{"formula": "the reaction CH3CH2I* → CH2CH2I* + H* on Ru(0001) precovered with 1.3 PhEt per nm²", "case": "1.59 nm² cell, PhEt: ethylbenzene", "xc": "harmonic transition-state theory on RPBE//rev-vdW-DF2", "remark": "may be too fast, as any rise to the separated fragments isn't counted; a reactant or product has no intact minimum; further bonds break past the saddle", "log10(k_f/s⁻¹) at 200 °C": 12.1, "log10(k_f/s⁻¹) at 300 °C": 12.3, "log10(k_f/s⁻¹) at 400 °C": 12.4}
{"formula": "CH3CH2I* dissociation to C2H5* + I* on Cl/Mo(110) with 8.9 Cl atoms/nm²", "case": "1.12 nm² cell", "xc": "harmonic transition-state theory on rev-vdW-DF2", "remark": "this method missed its lab check on clean surfaces' barriers; the barrier may be too high, as the path starts above the reactants' lowest state; the saddle is mainly another motion than the bond's breaking", "log10(k_f/s⁻¹) at 200 °C": -3.1, "log10(k_f/s⁻¹) at 300 °C": -0.4, "log10(k_f/s⁻¹) at 400 °C": 1.4, "base-10 logarithm of the reaction probability per incident gas molecule at 300 °C, if not blocked by the layer": -14.2}